{"compound": "Cl2 Co1 F4 K2", "space_group": "C2/m, No. 12", "method": "r2SCAN+U", "volume [Å³/atom]": 18}
{"compound": "Ga5 O14 Si1 Y3", "space_group": "P3, No. 143", "method": "r2SCAN shifted to the HSE06 gap", "refractive index at long wavelengths": 1.84, "electronic permittivity": 3.38, "refractive index at 589 nm": 1.86, "birefringence at long wavelengths": 0.025, "birefringence at 589 nm": 0.026, "Abbe number": 51}
{"compound": "Co1 Mo1 Nb1", "space_group": "Fddd, No. 70", "method": "r2SCAN", "resistivity times mean free path along worst axis [×10⁻¹⁶ Ω m²]": 20.8}
{"compound": "Cl8 Cu1 Mn2 Pb1", "space_group": "Cmmm, No. 65", "method": "r2SCAN+U+rVV10", "nearest neighbours (Cu–Cl) [Å]": 2.33, "nearest neighbours (Mn–Cl) [Å]": 2.49, "nearest neighbours (Pb–Cl) [Å]": 2.81}
{"compound": "Bi1 Mg3 Sb1", "space_group": "P-1, No. 2", "method": "r2SCAN+rVV10", "field gradient Vzz (Bi) [×10²¹ V/m²]": -15.9, "field gradient's asymmetry (Bi)": 0.21, "quadrupole coupling size (Bi) [MHz]": 162, "highest NQR line (Bi) [MHz]": 26.9, "field gradient Vzz (Sb) [×10²¹ V/m²]": 3.52, "field gradient's asymmetry (Sb)": 0.36}
{"compound": "Ce1 Cl4 Cs2 F2", "space_group": "C2/m, No. 12", "method": "HSE06", "calculated band gap [eV]": 3.4}
{"compound": "B1 Hf3 Se3", "space_group": "P2₁/m, No. 11", "method": "r2SCAN", "field gradient Vzz (B) [×10²¹ V/m²]": -0.08, "field gradient's asymmetry (B)": 0.20, "quadrupole coupling size (B) [MHz]": 0.081, "highest NQR line (B) [MHz]": 0.041}
{"compound": "Rh6 U1 Zr1", "space_group": "P4/mmm, No. 123", "method": "r2SCAN", "plasma frequency [eV]": 4.61, "rms Fermi velocity [×10⁵ m/s]": 4.45, "resistivity times mean free path [×10⁻¹⁶ Ω m²]": 10.7, "lowest plasma frequency [eV]": 4.36, "highest plasma frequency [eV]": 4.73, "resistivity times mean free path along best axis [×10⁻¹⁶ Ω m²]": 10.3}
{"compound": "Dy2 F2 O1 Se1", "space_group": "P6₃/m, No. 176", "method": "r2SCAN shifted to the HSE06 gap", "refractive index at long wavelengths": 2.12, "electronic permittivity": 4.50, "refractive index at 589 nm": 2.19, "birefringence at long wavelengths": 0.105, "birefringence at 589 nm": 0.127, "Abbe number": 23}
{"compound": "Bi3 Cl3 O4 Sr1", "space_group": "I4mm, No. 107", "method": "r2SCAN+rVV10 shifted to the HSE06 gap", "calculated onset above band gap [eV]": 0.49, "onset of direct absorption at 10 per μm [eV]": 4.47, "direct absorption at 589 nm [per μm]": 0.00, "efficiency of an ideal solar cell 0.5 μm thick by direct absorption [%]": 12.1}
{"compound": "Au2 In1 Mg1", "space_group": "Pm, No. 6", "method": "r2SCAN", "electrons per atom (filled shells, Au 5d)": 9.7, "band centre from the Fermi level (filled shells, Au 5d) [eV]": -5.00, "electrons per atom (filled shells, In 5s)": 1.4, "band centre from the Fermi level (filled shells, In 5s) [eV]": -5.75, "electrons per atom (filled shells, In 5p)": 2.5, "band centre from the Fermi level (filled shells, In 5p) [eV]": -3.78}
{"compound": "Cd1 F6 Rh1", "space_group": "R-3, No. 148", "method": "r2SCAN", "magnetisation [T]": 0.11}
{"compound": "Ca1 Co2 Mn4 O12", "space_group": "C2, No. 5", "method": "HSE06", "calculated least direct gap [eV]": 3.52}
{"compound": "Ta2VCr3", "space_group": "R-3m", "method": "r2SCAN", "mean interband ε2 from 800 to 2500 nm": 26}
{"compound": "P2 Pt1 Sr8", "space_group": "C2/m, No. 12", "method": "r2SCAN", "remark": "metallic, and in good metals electrons carry most of the heat", "bulk over shear modulus": 1.83, "longitudinal sound speed [km/s]": 3.44, "transverse sound speed [km/s]": 1.93, "mean sound speed [km/s]": 2.15, "Debye temperature [K]": 187, "minimum lattice thermal conductivity [W/(m K)]": 0.35}
{"compound": "Cd(OH)F (cadmium hydroxide fluoride)", "space_group": "P2₁2₁2₁, No. 19", "method": "r2SCAN", "volume [Å³/atom]": 11}
{"compound": "Cs3 Dy1 Tb2 Te6", "space_group": "C2/m, No. 12", "method": "r2SCAN+rVV10", "nearest neighbours (Dy–Te) [Å]": 3.10, "nearest neighbours (Tb–Te) [Å]": 3.11, "nearest neighbours (Cs–Te) [Å]": 3.77}
{"compound": "RhZn", "space_group": "Pm-3m", "method": "r2SCAN", "colour CIELAB (L*)": 73, "colour CIELAB (a*)": -2, "colour CIELAB (b*)": -5, "colour CIELAB (C*)": 6}
{"compound": "Ta6ReTc", "space_group": "I4/mmm", "method": "r2SCAN", "mean Bader charge (Ta) [e]": 0.39, "mean Bader charge (Re) [e]": -1.40, "mean Bader charge (Tc) [e]": -0.91}
{"compound": "Co1 N3 Np1 Rb1", "space_group": "P-1, No. 2", "method": "r2SCAN", "electron mass (along a) [m_e]": 0.46, "electron mass (at 3° from [01−1]) [m_e]": 3.0, "electron mass (at 5° from [011]) [m_e]": 38}
{"compound": "La2CuMnS5", "space_group": "Cmc21", "method": "HSE06", "calculated band gap [eV]": 0.0}
{"compound": "Nb2 Pd1", "space_group": "P4/nmm, No. 129", "method": "r2SCAN", "plasma frequency [eV]": 4.92, "rms Fermi velocity [×10⁵ m/s]": 4.54, "resistivity times mean free path [×10⁻¹⁶ Ω m²]": 10.0, "lowest plasma frequency [eV]": 3.94, "highest plasma frequency [eV]": 5.34, "resistivity times mean free path along best axis [×10⁻¹⁶ Ω m²]": 8.48}
{"compound": "Al7 La2 Pd1", "space_group": "I4₁md, No. 109", "method": "r2SCAN", "reflectance (450 nm) [%]": 59, "reflectance (550 nm) [%]": 59, "reflectance (633 nm) [%]": 60, "reflectance (650 nm) [%]": 60}
{"compound": "Be1 Cu4 Hf1", "space_group": "R3m, No. 160", "method": "r2SCAN", "states at Fermi level with spin-orbit coupling [per eV per atom]": 0.07, "cohesive energy with spin-orbit coupling [eV/atom]": 4.42}